First-principles data

Rb2Pt3S4 (#69), neutral S interstitial (S_i), 36-atom cell; HSE; computed widest DOS gap near the Fermi level EF: 2.313 eV; computed HOMO-LUMO energy gap ΔEHL: 2.313 eV
Mg4IrPtAl2 (#187), (11-20) surface plane, 6.5 Å film; GGA-PBEsol; electron work function: 4.08 eV
Ba3LaFe2O9 (P-3m1), neutral Fe vacancy, 30-atom cell, from the pure elements; MS0 (remark: doubtful: it includes the strain energy of another functional's geometry); E_f: 6.78 eV
antiperovskite Sr3SnO, Ag replacing Sr (Ag_Sr), 1 in 24; TM; computed HOMO-LUMO energy gap ΔEHL: 0.000 eV
Ba2Pt4InSn (#164), (10-10) surface plane, 12.0 Å film; r²SCAN; density of states N(E) averaged over approximately EF ± 0.2 eV: 0.526 states/eV per atom
CaZn11 (#141), neutral Zn vacancy (V_Zn) (site 1 of 3), 24-atom cell; GGA-PBEsol; density of states N(E) averaged over approximately EF ± 0.4 eV: 0.233 states/eV per atom
V2W3CN4 (Amm2), O substituting for N (site 3 of 4), 1 in 20; BEEF-vdW (remark: doubtful: the average over energy may be far from the value at the Fermi level itself, and can even change the other way); density of states N(E) averaged over approximately EF ± 0.4 eV: 0.422 states/eV per atom
Ge2Si (#8), Ga replacing Si (Ga_Si) (site 2 of 4), 6.25% Ga; HSE; computed widest DOS gap near the Fermi level EF: 0.671 eV; computed HOMO-LUMO energy gap ΔEHL: 0.000 eV
CrZn4 (#87); GGA-PBEsol; atomic volume: 13.9 Å³ per atom
RuPt2Ni2Al5 (#99), neutral Pt vacancy (V_Pt) (next to 8 Al, 1 Ni, 4 Pt and 1 Ru), 40-atom cell; HSE12s; density of states N(E) averaged over approximately EF ± 0.4 eV: 0.291 states/eV per atom
Ti2InN (#160), C replacing N (C_N), 1 in 7; SevenNet-0 (machine-learned potential); substitution energy E_sub: 1.46 eV
Mg3SSe2 (#9), (010) surface plane, 18.6 Å film; r²SCAN+rVV10; valence band maximum below the vacuum level: 6.43 eV
MnFeGa (I4mm), (110) surface, 3.7 Å film; GGA-PBEsol; total magnetic moment per atom: 1.80 Bohr magnetons per atom
TlInF3 (#12), (010) surface plane, 6.5 Å film; DFT-LDA; valence band maximum below the vacuum level: 5.42 eV
In2Ga2BAs5 (#8), (010) surface plane, 4.0 Å film; r²SCAN; electron affinity χ: 3.72 eV
TbIr2B2 (#70), (100) surface plane, 4.4 Å film; GGA-PBEsol; density of states N(E) averaged over approximately EF ± 0.2 eV: 1.659 states/eV per atom; spin polarization near EF: -80.85 %; highest spin magnetic moment among all atomic sites: 5.861 μ_B
VZnPt7 (#44); r²SCAN+rVV10; density of states N(E) averaged over approximately EF ± 0.4 eV: 0.698 states/eV per atom; ΔH_mix relative to VZn8 (I4/mmm) and VPt8 (I4/mmm): -120.0 meV atom⁻¹
Cu2InSn (#59), (001) surface plane, 14.3 Å film; r²SCAN+D3(BJ); density of states N(E) averaged over approximately EF ± 0.2 eV: 0.354 states/eV per atom
Li3YAs2, (10-10) film, about 11 Å thick (on the ordered crystal's own axes), with In for the outermost Li; HSE; computed E_gap: 0.00 eV
Cs2HgSnTe4 (#121); DFT-LDA (remark: doubtful: it includes the strain energy of another functional's geometry); E_f: -0.62 eV/atom
SbAt3 (#148), 2D sheet, 1 layer; r²SCAN+D3(BJ); cleavage energy: 0.22 J m-2
CsRbZn2P2 (#164), (11-20) surface plane, 8.1 Å film; r²SCAN; surface energy per unit area: 0.40 J m-2
Nb3TeCl7 (#164), 2D sheet, 2 layers; rVV10; valence band maximum below the vacuum level: 5.36 eV
sulphotsumoite (Bi3Te2S), Nb replacing Bi (Nb_Bi) (next to 3 S), 1 in 18; PBEsol+DMFT; largest long-lived d-shell local moment in the paramagnetic state: 1.491 μ_B; max. d-shell μ_inst: 2.139 μ_B